First-principles data

| compound | case | method | remark | result |
|---|---|---|---|---|
| anatase TiO₂ co-doped with 3 P and 1 Li on Ti sites per 16 formula units | most stable ordering identified (P1), optimized at zero stress, undistorted anatase axes labeled so that a ≤ b, single-domain state at 0 K and fixed strain | r2SCAN+rVV10 with PBEsol's Born charges and ε∞ | this method missed its lab check | mean zero-frequency dielectric permittivity ε(0) 28.2; static dielectric constant ε0 in the a direction 31.7; static dielectric constant along b 33.8; static dielectric constant along c 19.2 |
| H transfer from adsorbed CH₃CH₂I to the surface, leaving adsorbed CH₃CHI, on Ir(111) already bearing 1.9 MeCp ligands per square nanometer | slab area 1.61 × 10⁻¹⁴ cm² per cell | rev-vdW-DF2 | the barrier may be too high, as the path starts above the reactants' lowest state | TS C···H distance (bond cleavage) 1.27 Å; modulus of the imaginary harmonic frequency of the transition structure on a rigid slab 355 cm^-1; Bader charge on the adsorbate in the transition state (net) 0.12 e; ZPE difference between transition state and initial state -0.13 eV |
| (001) silicon with a nitrided SiO₂ dielectric | Si atom (bonded to 1 F at 1.58 Å and 3 O at 1.61 Å; bonded to the added F; 5.7 Å into the amorphous SiO2 from the other interface) at a Si dangling bond (backed by three O) with added F (charge 0; 5.6 Å into the amorphous SiO2 from the interface) in a stack | PBEsol ΔSCF on HSE06 geometries | atoms' shifts narrowly missed their lab check; one small model of the interface; the frozen core made Si's shifts 12% too large in test molecules | XPS binding-energy shift of Si 2p from the same atom's defect-free value 0.95 eV; Si 2p core-level shift in the initial-state approximation, with respect to the same atom in the absence of the defect 0.74 eV; final-state (screening) contribution to the Si 2p binding energy shift relative to the same atom in the defect-free structure 0.21 eV |
| monoclinic ZrO₂ | Y replacing Zr adjacent to H in an interstitial position, charge +1, spin 1/2, about C1 symmetry, nucleus: Zr with 7 O at 2.08 to 2.19 Å, 2.08 Å from the atom with the most spin | hybrid DFT (HSE06) | a lower, rearranged state exists; the isotropic part lacks core polarization | ⁹¹Zr anisotropic hyperfine coupling constant b (A∥ = a + 2b) -0.80 MHz |
| low-cristobalite SiO₂(101) (single-silanol coverage: 4.9 nm⁻²) | band of the antisymmetric Si-O stretch of O bonded to two Si (one mode per cell) at the reacting site before the step Si-O-H* + HfCl4 → Si-O-HfCl3* + HCl (earlier: SiCl4 binds at O-H and loses Cl as HCl, then H2O replaces the grafted group's Cl with OH, releasing HCl (three times)), computational cell 1.6 nm² in area | rev-vdW-DF2 | not checked against measurements | per-cell infrared absorption intensity for light polarized normal to the surface 330 km/mol |
| amorphous GaZnO_x (Ga/Zn = 1/2) | Zn atom (bonded to 5 O at 1.97 to 2.17 Å), quenched, defect-free, sample ID 3 | LAK on r2SCAN geometries | such values missed their lab check; a learned potential made the glass | ⁶⁷Zn quadrupole coupling C_Q (eQV_zz/h) 28.7 MHz |
| TiN(111)/o-Hf₀.₅Zr₀.₅O₂/TiN(111) capacitor with 5.6 excess O atoms/nm² | added Si atom (bonded to 2 O at 1.66 to 1.78 Å and 2 Ti at 2.50 to 2.54 Å; 2.0 Å into the orthorhombic Hf0.5Zr0.5O2 from the electrode's outer plane that the polarization points towards) at Si on Hf's site (2.0 Å into the orthorhombic Hf0.5Zr0.5O2 from the electrode's outer plane that the polarization points towards) in a stack | LAK ΔSCF on r2SCAN geometries | atoms' shifts narrowly missed their lab check; one small model of the interface; the oxide has a head-to-head domain wall; includes a wider rearrangement of the stack; atoms move off their sites; the oxide's binding energies are probably too high | Si 2p XPS peak position in binding energy (EF = 0, calibrated to one measured peak) 100.18 eV |
| amorphous InGaO_x (In/Ga = 1/2) | O atom (bonded to 2 In and 1 Ga; 3.99 Å from the defect) at interstitial H (charge +1; as a hydroxyl; nearest metals Ga at 2.3 Å, Ga at 2.7 Å, In at 2.7 Å, Ga at 2.8 Å and Ga at 2.9 Å) | DFT (r2SCAN) | not checked against measurements; a learned potential made the glass; includes a lasting rearrangement of the glass; without the cell's charged background, about 0.2 eV higher per unit of positive charge; with the core hole its sign may differ | initial-state O 1s binding energy relative to the average for oxygen in the defect-free film -0.08 eV; defect-induced initial-state shift in the O 1s binding energy of the same atom 0.07 eV |